Calculations on BaSr2Ag4 (space group Immm) with HISS yield an average DOS within approximately ±0.2 eV of the Fermi level of 0.434 states/eV per atom.